Simulation summary

1. Li3HS (Pm-3m): r²SCAN atomic volume 10.9 Å³/atom
2. fergusonite lutetium orthoniobate, gap: HSE06: the Bethe-Salpeter equation (on r²SCAN's bands, from HSE06's gap) energy of the lowest optically active exciton (with E_g from HSE06) 4.79 eV
3. ordered Ga0.8Al0.2Sb0.2P0.8 (Cm): HSE atomic volume 21.9 Å³/atom
4. Na4PtAu (I422): GGA-PBEsol calculated density 5.70 g/cm³, total DOS at the Fermi energy 0.30 per eV per atom
5. RaGaSiH (P3m1): r²SCAN calculated bandgap energy 0.88 eV
6. KAcNb2O6 (P4/mmm): r²SCAN intrinsic resistivity at 300 K 23.1 μΩ·cm
7. Rb3TaO4 (R3m): r²SCAN atomic volume 22.1 Å³/atom
8. ZnBe4Se5 (R3m), temperature: 300, bands: hse06, carriers: holes, doping: 19: phonons at Γ and the response to a field (r²SCAN) zero-frequency dielectric constant ε(0) given to AMSET 7.9, effective polar-optical-phonon (POP) energy 52 meV
9. K3Cu3P2 (R-3m), temperature: 300, doping: 20: r²SCAN's bands with HSE06's correction to the gap (without spin-orbit coupling) calculated signed gap of the bands employed (below zero for overlapping bands) 2.08 eV
10. NaAlO2 (sodium aluminum dioxide) (P4/nmm): r²SCAN atomic volume 12.0 Å³/atom
11. Tl2Pd3Se4 (Fmmm): r²SCAN+rVV10 min. optical phonon freq. 14 cm^-1, highest Γ-point phonon frequency including LO–TO splitting 251 cm^-1
12. NaInTeSe (Fmmm): r²SCAN+rVV10 calculated density 5.09 g/cm³, energy of cohesion 3.08 eV atom⁻¹
13. WOBr3 (C2/m): r²SCAN (remark: without LO-TO splitting) top zone-centre optical mode 466 cm^-1
14. NaIn(CO3)2 (P21/c): r²SCAN magnetization M 0.00 μB per atom
15. Mg2NiH4 (dimagnesium nickel tetrahydride) (I41/a): r²SCAN calculated density 2.33 g/cm³, energy relative to the most stable decomposition products 30 meV/atom, energy of cohesion 2.76 eV atom⁻¹; vs experimental value: Mg2NiH4 (C2/c): density 2.685 g/cm³
16. Zr6MoPb2 (P-62m): GGA-PBE calculated density 8.53 g/cm³, energy relative to the most stable decomposition products 25 meV/atom, energy of cohesion 5.64 eV atom⁻¹, total DOS at the Fermi energy 0.88 per eV per atom
17. CdIBr (P3m1): HSE calculated bandgap energy 3.15 eV
18. Rb4Hg3Sn3F18 (P-3): r²SCAN+rVV10 with independent particles and HSE06's gap, at 589 nm Δn at 589 nm (for hν < direct E_g) 0.496, index of refraction at λ = 589 nm (if hν is below the direct bandgap) 1.79
19. Y3AsS2 (R-3m): r²SCAN atomic volume 22.9 Å³/atom
20. CuAu5 (P-62m): anisotropic Eliashberg theory in PBEsol T_c obtained by solving the anisotropic Eliashberg equations 0.0 K
21. NiMnSc2O6 (R3): r²SCAN+U magnetization M 0.10 μB per atom
22. RbSbS2 (C2/c), gap: HSE06, wavelength: 589, thickness: 500: an independent-particle absorption spectrum (r²SCAN, shifted to HSE06's gap) (remark: on HSE06's gap) abs. coeff. (589 nm) 0.00 per μm, theoretical maximum solar cell efficiency for a film 500 nm thick 8.7 %, real part of the complex refractive index at 589 nm 2.45, double refraction for 589 nm light 0.766
23. SrCd2As2 (P-3m1): r²SCAN static dielectric constant κ 20.0
24. ScHfTi2N4 (P4/mmm): r²SCAN E_f -1.97 eV atom⁻¹